With r²SCAN, we obtain for monoclinic TaNb2C3 (C2/m, #12) a V/N of 11.2 A^3/atom.

Calculations on a (001)-oriented T′-phase neodymium copper oxide surface (terminated by a half layer of CuO2 over Nd) with r²SCAN yield a surface energy σ of 1.30 J m-2.

Calculations on the point defect V_W in tungstenite (tungsten(IV) sulfide) (P63/mmc, #194) with HSE06 (remark: v_W(-3) may not be converged) yield a defect magnetic moment μ in the q = -3 state of 1 Bohr magnetons.

Calculations on the (110) surface of Ta4Rh5Sb5 (I-4) (ending in Sb over Rh, from the bulk band edges) with r²SCAN yield an electron affinity (EA) of 3.78 eV.

With r2SCAN with HSE06 band edges, we obtain for the point defect Sm_Sr in monoclinic SrAl4O7 (strontium dialuminate) (C2/c, #15) (at the chemical potential limit most favorable to the defect) (remark: further charges may be stable) a formation energy in the +1 charge state with the Fermi level at the valence band maximum of -3.62 eV, a formation energy in the 0 charge state with the Fermi level at the valence band maximum of 1.37 eV and a formation energy in the -1 charge state with the Fermi level at the valence band maximum of 7.67 eV.

With r2SCAN+U, we obtain for the barium–nickel anti-site defect pair in triclinic Ba2Ni7F18 (P-1, #2) (charge: 0) (remark: ends as another defect, in which an exchanged atom lies far from the site that it was given) a formation energy of a close antisite pair of 3.29 eV.

With r2SCAN with HSE06 band edges, we obtain for the point defect N_S in wurtz-stannite Cu2CdSiS4 (Wyckoff site 2a, x = 0, y = 0.71, z = 0.34) (remark: further charges may be stable) an E(-1/0) - E_VBM of 0.65 eV and an E_CBM - E(-1/0) of 1.68 eV.

Calculations on a (22-3)-oriented monoclinic Ca2W3O8 surface (Cm, #8) (terminated by Ca2WO4 (out of Ca2W3O8) over Ca2W3O8, from the bulk band edges) with HSE06 yield an electron affinity (EA) of 2.14 eV.

With r²SCAN, we obtain for a (0001)-oriented hexagonal ZrMn6Sn6 surface (P6/mmm, #191) (terminated by a half layer of Sn over Sn) a work function φ of 4.59 eV.

With r2SCAN+rVV10, we obtain for a chemically disordered alloy of CdGe0.375Si0.625As2 (I-42d, #122) a mixing enthalpy of 0.8 meV atom⁻¹, an Ω (regular solution model) of 0.013 eV per shared site, a theoretical density of 5.28 g/cc and an excess volume relative to Vegard's law of 0.0 %.

Calculations on the (101) surface of SrTiPt2Al (I-4m2) (ending in half a plane of Sr over Ti and, on the other side, ending in half a plane of Sr over Al) with r²SCAN yield a surface energy averaged over both terminations of 1.37 J m-2 and a mean tensile surface stress τ (in-plane average) of 1.2 N/m.

With r2SCAN+rVV10, we obtain for a chemically disordered alloy of Mg0.25Mn0.75Se (F-43m, #216) a V/N of 25.0 A^3/atom.